Computed values

crystal, symmetry, method, DOS(EF) [per eV per atom]
DyRu4B4, I41/acd, r2SCAN meta-GGA, 0.77
monoclinic NiCu3Ga2, "C2/m, monoclinic", r2SCAN meta-GGA, 0.32
hexagonal Y3NiGa2Al3, "P-62m, hexagonal", r2SCAN meta-GGA, 0.27
Sc3NiGe2, Pnma, r2SCAN meta-GGA, 0.51
tetragonal BaMg4Si3, "P4/mmm, tetragonal", r2SCAN meta-GGA, 0.11
GdCo2B2C, I4/mmm, r2SCAN meta-GGA, 0.37
rhombohedral SrMg2Pd2Sn2, "R-3m, rhombohedral", r2SCAN meta-GGA, 0.41
La2Au3ZnAl4, P-4m2, r2SCAN meta-GGA, 0.45
La2PdAl2, C2/m, r2SCAN meta-GGA, 0.73
orthorhombic In13Bi3, "Amm2, orthorhombic", r2SCAN meta-GGA, 0.39
orthorhombic YCuIn4, "Cmcm, orthorhombic", r2SCAN meta-GGA, 0.36
orthorhombic Sc2CuZn5, "Cmcm, orthorhombic", r2SCAN meta-GGA, 0.55
tetragonal Cu3Sn, "I4/mmm, tetragonal", r2SCAN meta-GGA, 0.22
orthorhombic Mg3ZrRh3, "Cmmm, orthorhombic", r2SCAN meta-GGA, 0.33
orthorhombic MoNiIr2, "Pmmn, orthorhombic", r2SCAN meta-GGA, 0.67
orthorhombic Sc2PtGa3, "Fmmm, orthorhombic", r2SCAN meta-GGA, 0.45
W9C4, R32, r2SCAN meta-GGA, 0.39
monoclinic Ca2Ir2Sn2B, "C2/m, monoclinic", r2SCAN meta-GGA, 0.31
tetragonal ScHf3Cu2, "P4mm, tetragonal", r2SCAN meta-GGA, 0.80
LaNiSb2, P4/nmm, r2SCAN meta-GGA, 0.66
rhombohedral Rh3Ga4, "R-3m, rhombohedral", r2SCAN meta-GGA, 0.45
tetragonal ordered Ba0.2Sr0.8In, "P4/mmm, tetragonal", r2SCAN meta-GGA, 0.24
orthorhombic RbRhNp2S4, "Cmcm, orthorhombic", r2SCAN meta-GGA, 0.38
orthorhombic Ba3Pd2Ag3, "Cmcm, orthorhombic", r2SCAN meta-GGA, 0.35
Rh3PtSn4, Pm, r2SCAN meta-GGA, 0.37
hexagonal Ti6IrBi2, "P-62m, hexagonal", r2SCAN meta-GGA, 0.41
tetragonal CrCo4Al5, "P4/mmm, tetragonal", r2SCAN meta-GGA, 0.25
tetragonal La5Ni2Ge, "I4/mcm, tetragonal", r2SCAN meta-GGA, 0.72
monoclinic Ag2Ga2Sn, "C2/m, monoclinic", r2SCAN meta-GGA, 0.30
In15SnO24, R-3, r2SCAN meta-GGA, 0.032
orthorhombic La2PdSn3, "Pmm2, orthorhombic", r2SCAN meta-GGA, 0.34
rhombohedral Tl3RhO6, "R-3, rhombohedral", r2SCAN meta-GGA, 0.082